Computed values

r2SCAN+U run on Mg2MnHfO6 [R3], for T = 600 K finished: phonon frequency at 50% of cumulative κ_lat (grain size 100 nm) = 83 1/cm, phonon frequency at 90% of cumulative κ_lat (grain size 100 nm) = 310 1/cm
DFT (r2SCAN) run on Sr2GeAsN [P2_1/m], for T = 300 K finished: phonon frequency at 50% of cumulative κ_lat (grain size 100 nm) = 62 1/cm, phonon frequency at 90% of cumulative κ_lat (grain size 100 nm) = 144 1/cm
r2SCAN+rVV10 run on Cu2ZnSnTe2Se2 [Fmm2], for T = 300 K finished: phonon frequency at 50% of cumulative κ_lat (grain size 100 nm) = 45 1/cm, phonon frequency at 90% of cumulative κ_lat (grain size 100 nm) = 89 1/cm
r2SCAN+rVV10 run on Hg3Se2Cl2 [I213], at 300 K finished: phonon frequency at 50% of cumulative κ_lat (grain size 100 nm) = 16 1/cm, phonon frequency at 90% of cumulative κ_lat (grain size 100 nm) = 68 1/cm
DFT (r2SCAN) run on CrVS3 [P2_1/m], for T = 600 K finished: phonon frequency at 50% of cumulative κ_lat (grain size 100 nm) = 86 1/cm, phonon frequency at 90% of cumulative κ_lat (grain size 100 nm) = 194 1/cm
r2SCAN+rVV10 run on Zn3MnTe4 [P-43m], for T = 600 K finished: phonon frequency at 50% of cumulative κ_lat (grain size 100 nm) = 41 1/cm, phonon frequency at 90% of cumulative κ_lat (grain size 100 nm) = 92 1/cm
r2SCAN+rVV10 run on Sr4PbI4 [C2/m], for T = 300 K finished: phonon frequency at 50% of cumulative κ_lat (grain size 100 nm) = 27 1/cm, phonon frequency at 90% of cumulative κ_lat (grain size 100 nm) = 68 1/cm
DFT (r2SCAN) run on GaSnAsO6 [P-31c], at 300 K finished: phonon frequency at 50% of cumulative κ_lat (grain size 100 nm) = 119 1/cm, phonon frequency at 90% of cumulative κ_lat (grain size 100 nm) = 266 1/cm